Calculated properties

NaLiMoO4 (Cmcm) was studied in r2SCAN, where its magnetic moment per atom equals 0.00 Bohr magnetons per atom.

Within r²SCAN+rVV10, Cs2SnO2 (Pnma) is found to have a calculated density of 4.99 g cm⁻³, an energy relative to competing phases of 5 meV per atom and a cohesive energy per atom of 3.72 eV/atom.

An oxygen interstitial (O_i) in K5GdO4 (Pmmn) was studied in r2SCAN, where its E_bind (single O interstitial) equals 0.62 eV, its effective volume of one added oxygen atom equals 5.1 Å³ and its change in total cell magnetisation on addition of one oxygen atom equals 0.00 Bohr magnetons.

Within HSE06, Ba2ZnF6 (Cmce) is found to have a calculated bandgap energy of 7.42 eV.

The (001) surface of Al4Hf3S12 (C2/m) was studied in r²SCAN+rVV10, where its specific surface energy equals 0.13 J/m².

SiC: 4H-SiC with 2 N and 1 Si added, structure 9731df was studied in r2SCAN, where its energy relative to the starting structure equals -1.99 eV.

Within VASP (mBJ), a doped GeSi layer (d = 1.5 µm, N = 1·10¹⁵ cm⁻³) is found to have a V_BR of 42.7 V, an electron drift velocity under breakdown conditions of 0.780 10⁷ cm/s and a field for a hole ionization rate of 10⁴ cm⁻¹ of 0.316 MV/cm.

Within a learned potential, on a structure that the potential relaxed and DFT didn't, Zr2Ir3Ga (P6_3/mmc) is found to have a V_MLIP (MLIP-relaxed geometry, not DFT-relaxed) of 16.38 Å³ per atom, a MLIP formation energy (MLIP-relaxed structure, no DFT relaxation) of -0.834 eV/atom and a MLIP energy above competing phases (MLIP-relaxed structure, no DFT relaxation) of 34 meV per atom.

Within r²SCAN+rVV10, BaNiRuP2 (P4/nmm) is found to have a mean atomic volume of 19.0 Å³ per atom.

Within r2SCAN, SmTmBC2 (I4mm) is found to have a ΔH_f of -0.55 eV/atom.

Within r2SCAN, AcGaSi (P-6m2) is found to have a ΔH_f of -0.70 eV/atom.

ZnTe:As ([As] = 10^18 cm⁻³, growth temperature 1000 °C, anion share 0.66) was studied in our DFT code (r²SCAN), where its log10 p (cm^-3) equals 18.90, its thermal ionisation energy of the acceptor equals 0.0447 eV, its log₁₀ of the solubility C_sol in cm⁻³ equals 20.04 and its dopant chemical potential relative to saturation equals -0.781 eV.

CuScS2 (P3m1) was studied in r2SCAN, where its magnetic moment per atom equals 0.00 Bohr magnetons per atom.

CaLaSi (P6_3/mmc) was studied in r2SCAN, where its mean atomic volume equals 27.2 Å³ per atom.

Rb2ZrO2S (Cmcm) was studied in r²SCAN+rVV10, where its calculated lowest direct bandgap equals 3.73 eV.

Within r²SCAN+rVV10, Tl3InCl4 (Im-3m) is found to have a ΔH_f of -1.15 eV/atom.